Calculated properties

Y4As3 (I-43d, no. 220) was studied in r2SCAN+D4, where its volume equals 23.5 Å³/atom.